| Compound | Symmetry | Case | Functional | Remark | Result | experimental value |
|---|---|---|---|---|---|---|
| rhombohedral GaTi<sub>2</sub>S | No. 160 | - | HSEsol | - | density of states within about 0.2 eV of the Fermi energy 0.518 states/eV per atom; mean Fermi velocity ⟨v<sub>F</sub>⟩ 3.637 10⁵ m/s | - |
| tetragonal Cd<sub>3</sub>BaS<sub>4</sub> | No. 123 | at 2 GPa | BEEF-vdW | - | density of states within about 0.2 eV of the Fermi energy 0.196 states/eV per atom | - |
| CsNaHgF6 | P312 | - | SOGGA | - | density of states within about 0.2 eV of the Fermi energy 1.198 states/eV per atom | - |
| orthorhombic Mo<sub>5</sub>Nb | No. 65 | - | r2SCAN meta-GGA | - | density of states within about 0.2 eV of the Fermi energy 0.500 states/eV per atom | - |
| cubic SnCo<sub>4</sub>Zr | No. 216 | - | r2SCAN meta-GGA | - | density of states within about 0.2 eV of the Fermi energy 0.921 states/eV per atom; DOS spin polarization near E<sub>F</sub> -95.34 %; largest single-site spin moment (m<sub>max</sub>) 1.731 μB | - |
| cubic RhIr<sub>3</sub> | No. 221 | - | PBEsol+SOC | - | density of states within about 0.2 eV of the Fermi energy 1.026 states/eV per atom | - |
| tetragonal Au<sub>3</sub>HgY<sub>2</sub>Mg<sub>2</sub> | No. 107 | - | r2SCAN meta-GGA | - | density of states within about 0.2 eV of the Fermi energy 0.473 states/eV per atom | - |
| monoclinic In<sub>3</sub>MgBa<sub>2</sub> | No. 8 | - | r2SCAN meta-GGA | - | density of states within about 0.2 eV of the Fermi energy 0.484 states/eV per atom; directionally averaged bare plasma frequency 2.612 eV; ρ × λ (directional average) 32.71 10⁻¹⁶ Ω m² | - |
| orthorhombic AuCuPd<sub>2</sub>V<sub>6</sub> | No. 38 | -2% uniaxial strain along [001] | r2SCAN meta-GGA | - | density of states within about 0.2 eV of the Fermi energy 0.806 states/eV per atom; energy difference ΔE with respect to the unstrained lattice 1.330 meV atom⁻¹; uniaxial stress σ (positive in tension) -1.819 GPa | - |
| orthorhombic Zn<sub>2</sub>Au<sub>3</sub> | No. 71 | - | LDA (VWN) | - | density of states within about 0.2 eV of the Fermi energy 0.246 states/eV per atom | - |
| trigonal ZnLiCsF<sub>6</sub> | No. 149 | +3% shear strain between [11-20] and [1-100] | PBEsol+U | - | density of states within about 0.2 eV of the Fermi energy 1.855 states/eV per atom | - |
| tetragonal dimanganese phosphide (Mn<sub>2</sub>P) | No. 129 | - | PBEsol+SOC | not the ground state | density of states within about 0.2 eV of the Fermi energy 0.953 states/eV per atom; largest single-site spin moment (m<sub>max</sub>) 2.198 μB; maximum absolute site-resolved orbital moment m<sub>orb</sub> 0.019 μB | Mn2P (hexagonal, P-62m): ordered moment = 1.68 μB (for Mn, 4.2 K, Mn II site) |
| monoclinic VTaSi<sub>4</sub> | No. 8 | on the lattice of TaNbSi4 | r2SCAN meta-GGA | - | density of states within about 0.2 eV of the Fermi energy 0.594 states/eV per atom; directionally averaged bare plasma frequency 3.869 eV; ρ × λ (directional average) 14.47 10⁻¹⁶ Ω m² | - |
| trigonal In<sub>2</sub>GaPBi<sub>2</sub> | No. 156 | - | r2SCAN meta-GGA | - | density of states within about 0.2 eV of the Fermi energy 0.095 states/eV per atom | - |
| LaScPt2Zn | I-4m2 | +1.5% biaxial strain in the (001) plane | DFT-LDA | - | density of states within about 0.2 eV of the Fermi energy 0.747 states/eV per atom | - |
| tetragonal Ag<sub>2</sub>PdCa<sub>3</sub> | No. 123 | - | MS2 | doubtful | density of states within about 0.2 eV of the Fermi energy 0.500 states/eV per atom | - |
| CaAu5Zn | I-4m2 | on the lattice of SrAu5Zn | r2SCAN meta-GGA | doubtful | density of states within about 0.2 eV of the Fermi energy 0.354 states/eV per atom | - |
| LaPt4Pd | P-6m2 | - | optB88-vdW | - | density of states within about 0.2 eV of the Fermi energy 0.759 states/eV per atom | - |
| tetragonal Cu<sub>5</sub>AuPt<sub>2</sub> | No. 139 | - | DFT-LDA | - | density of states within about 0.2 eV of the Fermi energy 0.363 states/eV per atom | - |
| ScPdZn | Cmcm | - | SCAN | - | density of states within about 0.2 eV of the Fermi energy 0.522 states/eV per atom | - |
| γ-CuTi | No. 129 | +2.4% biaxial strain in the (100) plane | WC | - | density of states within about 0.2 eV of the Fermi energy 0.633 states/eV per atom; mean Fermi velocity ⟨v<sub>F</sub>⟩ 3.823 10⁵ m/s | - |
| tetragonal GaAg<sub>5</sub>Zr | No. 123 | - | r2SCAN+SOC | - | density of states within about 0.2 eV of the Fermi energy 0.730 states/eV per atom | - |
| AgSeF6 | Fm-3m | on the lattice of AgTeF6 | rSCAN | - | density of states within about 0.2 eV of the Fermi energy 0.212 states/eV per atom | - |
| NiCuIn4 | P4/mmm | - | r2SCAN meta-GGA | - | density of states within about 0.2 eV of the Fermi energy 0.340 states/eV per atom | - |
| trigonal AlW<sub>2</sub>Zr<sub>3</sub>C<sub>2</sub> | No. 156 | - | HSE06 hybrid DFT | - | density of states within about 0.2 eV of the Fermi energy 0.566 states/eV per atom | - |
| cubic ZnCuLiMg | No. 216 | - | DFT-LDA | - | density of states within about 0.2 eV of the Fermi energy 0.298 states/eV per atom; mean Fermi velocity ⟨v<sub>F</sub>⟩ 10.91 10⁵ m/s | - |
| tetragonal Ga<sub>3</sub>ZnLu | No. 107 | - | AM05 | - | density of states within about 0.2 eV of the Fermi energy 0.269 states/eV per atom | - |
| h-Al<sub>2</sub>Ti | - | -3% biaxial strain in the (100) plane | rev-vdW-DF2 | - | density of states within about 0.2 eV of the Fermi energy 0.460 states/eV per atom; energy difference ΔE with respect to the unstrained lattice 21.39 meV atom⁻¹; half-trace of the in-plane stress tensor (compression negative) -7.547 GPa | - |
| trigonal Al<sub>2</sub>Ru<sub>2</sub>Ge | No. 164 | on the lattice of Co2Al2Ge | HSE06 hybrid DFT | - | density of states within about 0.2 eV of the Fermi energy 0.357 states/eV per atom | - |
| trigonal Ga<sub>2</sub>In<sub>2</sub>N<sub>3</sub>As | No. 156 | - | r2SCAN meta-GGA | - | density of states within about 0.2 eV of the Fermi energy 0.070 states/eV per atom | - |
| rhombohedral InB<sub>3</sub>As<sub>4</sub> | No. 160 | at 10 GPa | HSE06 hybrid DFT | - | density of states within about 0.2 eV of the Fermi energy 0.139 states/eV per atom | - |
| trigonal AlGa<sub>2</sub>N<sub>2</sub>As | No. 156 | on the lattice of Ga2AlN2P | HSE06 hybrid DFT | - | density of states within about 0.2 eV of the Fermi energy 0.089 states/eV per atom | - |